{"compound": "amorphous Al2O3 with 7.2 F per nm²", "system": "surface Al atom (bonded to F and 2 O, and to F of the adsorbate; 1.0 Å below the adsorbate-free surface's top heavy atom) beside intact adsorbed WF6, coverage 0.90 per nm²", "method": "HSE06 ΔSCF on r2SCAN+rVV10 geometries", "remark": "its lab check passed, but had no case like this; one small patch, and a learned potential made the glass; the surface is metastable, as it has a lower form; its calibration, in a metal, may not carry over; a bond of the surface opens", "Al 2p3/2 BE (vs. E_vac of the adsorbate-free surface, one-point calibration to experiment) [eV]": 81.32}